Calculated properties

At the r2SCAN level, PuTcPH2 (Cmcm, orthorhombic) shows a volume per atom of 12 Å^3/atom.